An O atom (bonded to 1 In and 2 Ga; 3.04 Å from the defect) at interstitial H (charge +1; as a hydroxyl; nearest metals Ga at 2.4 Å, Ga at 2.5 Å, Ga at 2.7 Å, Ga at 2.7 Å and In at 3.5 Å) in amorphous In-Ga oxide (In:Ga = 1:5) was studied in r2SCAN meta-GGA (remark: not checked against measurements; a learned potential made the glass; includes a lasting rearrangement of the glass; without the cell's charged background, about 0.2 eV higher per unit of positive charge; with the core hole its sign may differ), where its O 1s BE shift (initial state only) vs. mean O BE of the defect-free film equals -0.02 eV and its initial-state ΔBE(O 1s) vs. the same atom without the defect equals 0.45 eV. Within harmonic transition-state theory on r²SCAN+rVV10//rev-vdW-DF2, the reaction SiH4* + I* → SiH3* + HI* on Si-terminated Mo3Si(110) precovered with 5.9 I per nm² (periodic surface cell of 1.35 square nanometres) (remark: the same calculation in rev-vdW-DF2 missed its lab check on clean surfaces' barriers; an adsorbed state may be short-lived) is found to have a log₁₀(k_−1/s⁻¹), reverse step, per site with θ = 1 for each reacting adsorbate, T = 300 °C of 4.5. Within r²SCAN+rVV10, the reaction O(surface) + 2 HF(g) → 2 F(surface) + H2O(g) on fluorinated anatase TiO2(001) with 4.7 terminal F per nm², after replacement of 1.6 O per nm² by 2 F each (in-plane supercell area: 1.28 nm2) (remark: not checked against measurements; a rebuilt layer, which a real surface needn't reach) is found to have a mean differential reaction energy over the range from zero to this coverage of -1.55 eV and a mean reaction energy between 0.8 nm⁻² and this coverage of -1.53 eV. the reaction SiF4* → SiF3* + F* on Si-terminated ZrSi2(021) (axes c < a < b) was studied in r²SCAN+rVV10//rev-vdW-DF2 (remark: not checked against measurements), where its reaction energy E_rxn, non-interacting separate adsorbates equals -0.92 eV.